Simulation summary

formula & space group & theory & electronic part of the relative permittivity at the r²SCAN level \\
\hline
W2TlNaO8 & #82 & r²SCAN & 4.77 \\
Ta2CdBa3O9 & #164 & r²SCAN & 4.37 \\
Sr2H2S3O12 & #15 & r²SCAN & 2.55 \\
HgLiCl3 & #119 & r²SCAN & 3.58 \\
KOCN & R3m & r²SCAN & 2.01 \\
SnBrCl & #62 & r²SCAN & 5.17 \\
Y2Pb2O7 & #227 & r²SCAN & 5.02 \\
LiGaSe2 & I-42d & r²SCAN & 5.42 \\